Simulation summary

r²SCAN predicts that the Fe–Te exchange defect in Sc6FeTe2 in #189 (charge: 0) has an energy to exchange two nearby atoms of 1.57 eV.
r2SCAN with HSE06 band edges gives Sr on Cs's site in Cs2ZrF6 in P-3m1 (in the growth that favours it most) (remark: further charges may be stable) a formation energy with Fermi level in mid gap of -1.39 eV.
r²SCAN gives Bi4V2O11 in #8 a nearest neighbours (V–O) of 1.64 Å and a nearest neighbours (Bi–O) of 2.19 Å.
r²SCAN predicts that Sr5Ta5O17(1 1 0) in #58 (top layer O (out of SrO), then O, O, O, Ta2O2 and 2 Sr) has a work function of 4.69 eV.
r²SCAN predicts that hexagonal BaVSe3(10-10) (top layer BaSe, then 2 Se) has an outer atoms move out from slab middle (Se) of 0.02 Å and an outer atoms move out from slab middle (Ba) of -0.38 Å.
r²SCAN gives a neutral Ca-site vacancy in CaCu3Ir4O12 in #204 (under calcium-rich conditions) a unrelaxed formation energy of 7.10 eV and a change of net moment of 2.2 μB.
r2SCAN with HSE06 band edges gives Al vacancy in GaAl2As3 in Cc (site 4a at 0.5 0.08 0.5, in the growth that favours it most) (remark: further charges may be stable) a formation energy with Fermi level in mid gap of 2.56 eV.
HSE06 gives a F dopant on a S site in Cu2HgSiS4 in #31 (Wyckoff position 4b at (0.22, 0.84, 0.14)) (remark: further charges may be stable) a transition level above valence band (+1/-1) of 1.52 eV and a transition level below conduction band (+1/-1) of 0.11 eV.